First-principles data

r2SCAN+rVV10 predicts that the reaction SiH2(g) → SiH2* (addition to dangling bonds; the Si atom bridges the two sites) at neighbouring atoms of two dimers in one row (bare Ge and bare Ge) on clean Ge(001)-(2×1) (2.56 nm² surface cell) (remark: not checked against measurements; a structure isn't fully relaxed) has a reaction energy (from the separated reactants to the product) of -3.06 eV.
RPBE//r2SCAN+rVV10 predicts that the etch step (*Si)SiCl3 + *Ge-Cl → *Si-*Ge + SiCl4(g), where the two that stay were already bonded before the step (SiCl4 leaving, with a neighbour's Cl; once the site has reacted with 2 HCl) on Si<sub>0.5</sub>Ge<sub>0.5</sub>(100)-2×1 capped with one Cl per dimer atom (1.22 nm² surface cell) (remark: r2SCAN+rVV10 missed its lab check on desorption; includes the strain of a crowded layer; one random arrangement of the alloy) has a reaction energy (to the separated products) of -1.46 eV and a desorption energy of the gaseous product of -0.63 eV.